First-principles data

CaTa₂O₆ (No. 12) / r²SCAN / bulk modulus 108 GPa
GaSeS (No. 53) / PET-MAD-S 1.6 (machine-learned potential) / bulk modulus 30 GPa
Ba₂IrZnN (No. 123) / HISS / bulk modulus 64 GPa
Eu4O4SeS (C2/m) / SevenNet-l3i5 (machine-learned potential) / bulk modulus 70 GPa
ScInN₂ (No. 166) / PET-OMAD-S (machine-learned potential) / bulk modulus 184 GPa
Ge₂As₂O (No. 36) / PBEsol / bulk modulus 28 GPa
Rh4IrAl5 (P4/mmm) / PBEsol / bulk modulus 219 GPa
Ti₂MoNi (No. 123) / HSE06 / bulk modulus 172 GPa
CsRbMg₂P₂ (No. 99) / PET-MAD-S 1.6 (machine-learned potential) / bulk modulus 24 GPa
SrAl2PtPb (I4mm) / MACE-MPA-0 (machine-learned potential) / bulk modulus 52 GPa
MgZnPb₂Br₈ (No. 12) / rVV10 / bulk modulus 20 GPa
V₂Al (No. 63) / PET-OMat-S (machine-learned potential) / bulk modulus 149 GPa
BaPbF4 (P4/mmm) / PBEsol / bulk modulus 69 GPa
MgPb2S2Se (Immm) / PET-OMat-S (machine-learned potential) / bulk modulus 53 GPa
Ti₂NbAlC₂ (No. 186) / PET-OMat-S (machine-learned potential) / bulk modulus 167 GPa
CdGa₂O₄ (No. 111) / PBEsol / bulk modulus 96 GPa
Ni₃Cu₂Pt (No. 12) / SevenNet-0 (machine-learned potential) / bulk modulus 184 GPa
BaLuTe₂ (No. 123) / MACE-MPA-0 (machine-learned potential) / bulk modulus 40 GPa
Cs₂KNa₃F₆ (No. 5) / PBEsol / bulk modulus 31 GPa
PbSi₃Ge₈ (No. 1) / PET-OMat-S (machine-learned potential) / bulk modulus 58 GPa
AgAlSe2 (R-3m) / PBEsol / bulk modulus 62 GPa
LuCuGa (No. 194) / PBEsol / bulk modulus 97 GPa
La2O3 (R-3c) / r²SCAN / bulk modulus 107 GPa [lab value: La2O3 (A-type hexagonal, P-3m1): bulk modulus = 113 GPa]
RhCu2Al3 (P-3m1) / PBEsol / bulk modulus 158 GPa